{"compound": "fergusonite LuNbO4", "space_group": "C2/c", "system": "Mn on Lu's site", "method": "the study of a defect (r2SCAN, along one configuration coordinate)", "full width at half maximum of the defect emission at 300 K [eV]": 0.73, "Huang-Rhys factor of the defect": 22.0}
{"compound": "Sc2GeSe4", "space_group": "Fd-3m", "system": "V on Sc's site", "method": "the study of a defect (r2SCAN+rVV10, along one configuration coordinate)", "full width at half maximum of the defect emission at 300 K [eV]": 0.17}
{"compound": "Al2Br8Ca", "space_group": "C2/m", "system": "Co_{Al} center", "method": "the study of a defect (r2SCAN+rVV10, along one configuration coordinate)", "full width at half maximum of the defect emission at 300 K [eV]": 0.39, "Huang-Rhys factor of the defect": 18.9}
{"compound": "M'-YTaO4", "space_group": "P2/c", "system": "Ti on Ta's site", "method": "the study of a defect (r2SCAN, along one configuration coordinate)", "full width at half maximum of the defect emission at 300 K [eV]": 0.66, "Huang-Rhys factor of the defect": 19.9}